DFT results

We ran WC on Sc2PtPd (Fm-3m, No. 225) and found that its density of electronic states g(E) within roughly 0.4 eV on either side of the Fermi level is 0.682 states/eV per atom.
When Br substituting for Se (next to 3 Bi) in a sheet of Ge2Bi2Se5 (20% Br) is calculated with GGA-PBEsol (remark: doubtful), the electron work function is 4.45 eV.
We ran GGA-PBEsol on a (10-10)-oriented surface of MoNi5 (P-62m, No. 189) (7.5 Å thin film) and found that its surface energy γ is 2.77 J m-2.
We ran r²SCAN on a neutral Fe-on-Cr antisite in CrFeNi6 (P4/mmm) (32-atom cell) and found that its density of electronic states g(E) within roughly 0.4 eV on either side of the Fermi level is 0.763 states/eV per atom, its spin polarization near the Fermi level is 2.26 %, its cell spin magnetic moment is 40.26 μ_B and its max. atomic spin moment m_s is 3.238 μ_B.